Computed values

* zinc blende GeSi, W on the Si site, ordered model, charge -1, 1 unpaired electron, no free-carrier scattering, 1e20 defects/cm³: HSE06 (partly with r2SCAN force constants) + T-matrix and Boltzmann transport (remark: the same calculation in r2SCAN missed its lab check on dopants that give free carriers; leaves out scattering by the defect's spin or reorientation; from a small supercell, whose images affect the defect strongly; the real, disordered material conducts heat much less well; the force constants are rough) mean phonon-defect scattering rate (0.5 THz) 0.11 ns⁻¹, mean phonon-defect scattering rate (1 THz) 1.9 ns⁻¹, mean phonon-defect scattering rate (1.5 THz) 15 ns⁻¹, mean phonon-defect scattering rate (2 THz) 190 ns⁻¹, mean phonon-defect scattering rate (3 THz) 140 ns⁻¹, mean phonon-defect scattering rate (4 THz) 74 ns⁻¹
* C [Fd-3m], interstitial Cu, charge -2, 1 unpaired electron, no free-carrier scattering, 1e20 defects/cm³: r2SCAN + T-matrix and Boltzmann transport (remark: this method missed its lab check on dopants that give free carriers; leaves out scattering by the defect's spin or reorientation) mean phonon-defect scattering rate (4 THz) 270 ns⁻¹, mean phonon-defect scattering rate (6 THz) 39 ns⁻¹, mean phonon-defect scattering rate (8 THz) 430 ns⁻¹, mean phonon-defect scattering rate (12 THz) 140 ns⁻¹, mean phonon-defect scattering rate (16 THz) 200 ns⁻¹, mean phonon-defect scattering rate (24 THz) 200 ns⁻¹
* beta-Ga2O3 [C2/m], interstitial Zn, charge +2, no free-carrier scattering, 1e20 defects/cm³: HSE06 (partly with r2SCAN force constants) + T-matrix and Boltzmann transport (remark: the same calculation in r2SCAN missed its lab check on dopants that give free carriers; the defect's scattering is probably a little low; the longest shear waves are probably too slow) mean phonon-defect scattering rate (1 THz) 1.6 ns⁻¹
* zinc blende GaSb, Hf on the Ga site, charge +1, no free-carrier scattering, 1e20 defects/cm³: r2SCAN + T-matrix and Boltzmann transport (remark: this method missed its lab check on dopants that give free carriers; the defect's scattering is probably a little low) mean phonon-defect scattering rate (0.5 THz) 0.30 ns⁻¹, mean phonon-defect scattering rate (1 THz) 11 ns⁻¹, mean phonon-defect scattering rate (1.5 THz) 120 ns⁻¹, mean phonon-defect scattering rate (2 THz) 56 ns⁻¹, mean phonon-defect scattering rate (3 THz) 8.5 ns⁻¹